DFT results

1. Cu3Au-type Pt3Zn (111) surface, 8.9 Å film: PBE calculated electronic band gap 0.00 eV
2. Al1 N2 Sc1 (110) surface (space group P4/mmm, no. 123), 8.7 Å film: PBE mean nearest-neighbour distance 2.079 Å, film thickness measured between the outermost atomic centers 6.593 Å, minimum nearest-neighbour distance 1.981 Å
3. 3R-MoS2 (space group R3m), sheet, 1 layer: LDA electron affinity 4.16 eV [observed: MoS2 (P63/mmc): electron affinity 4 eV]
4. Ba2 Mo1 O6 Zn1 (110) surface (space group Fm-3m, no. 225), 8.7 Å film: PBE ionization potential 5.43 eV
5. Cd1 Te2 Zn1 (space group R3m, no. 160), neutral Cd on the Te site (Cd_Te) (next to 1 Cd and 3 Zn), 28-atom cell: PBEsol+D3(BJ) (remark: doubtful: a missing or small moment may come from starting with too little spin, or none) total spin magnetic moment of the cell 0.000 μB, maximum site-projected spin moment 0.000 μB
6. NaNbO3 (space group R3c), (11-20) surface, 10.8 Å film: PET-OMat-S+D3(BJ) (machine-learned potential) surface energy σ 1.07 J/m^2
7. Al4 As5 Ga1 (space group Imm2, no. 44): PBEsol lattice parameter a 4.023 Å, b lattice parameter 20.10 Å, lattice constant c 5.683 Å, volumetric mass density 3.991 g cm⁻³, mean nearest-neighbour distance 2.461 Å, minimum nearest-neighbour distance 2.459 Å
8. S1 Sb2 Se1 Te1 (space group P2/m, no. 10), ultrathin sheet, 1 layer: LDA electron affinity 4.83 eV
9. Pd1 Pt1 Si2 (010) surface (space group P2_1/m, no. 11), 7.2 Å film: PBE surface energy σ 1.39 J/m^2
10. B6 N5 P1 (space group P31m, no. 157): GFN1-xTB (tight binding) theoretical Vickers hardness (H_v, empirical model) 42.27 GPa, polycrystalline longitudinal sound velocity 14.39 km/s, transverse acoustic velocity v_T in polycrystalline form 9.139 km/s, elastic-constant Debye temperature T_D 1575 K
11. Ag1 Bi1 Cr1 Mo1 O8 (space group I-4, no. 82): PBE calculated electronic band gap 1.41 eV
12. CdPb2Hg3S3Se3 (space group P31m): r2SCAN (remark: doubtful: it includes the strain energy of another functional's geometry) formation enthalpy -0.35 eV atom⁻¹
13. K3 Nb2 O9 Ta1 (space group P4mm, no. 99), neutral O vacancy (V_O) (site 5 of 6), 30-atom cell, from the pure elements: PBE E_f 6.01 eV
14. C2 Ge1 Si2 Sn1 (space group Cm, no. 8), neutral C vacancy (V_C) (next to 3 Si and 1 Sn), 36-atom cell: PBEsol N(E) within ~0.4 eV of E_F 0.147 states/eV per atom
15. Re1 W2 (space group Fmmm, no. 69): PBEsol atomic volume 15.4 Å^3/atom
16. wurtzite magnesia, neutral Li in an interstitial position (Li_i), 48-atom cell, O-rich: r2SCAN E_f 2.00 eV